{"formula": "Sc4C2SbAs", "sg": "P-6m2", "xc": "MS-PBEl", "formation energy [eV per atom]": -0.85}